Simulation summary

Crystal  Space group  Method  Result
Ti$_{4}$Pd$_{5}$Sb$_{5}$  I-4  r2SCAN meta-GGA  modulus of rigidity 38 GPa; E-modulus 104 GPa
ordered Ba$_{0.5}$Sr$_{1.5}$ScTaO$_{6}$  Pn-3  r2SCAN meta-GGA  compression modulus 165 GPa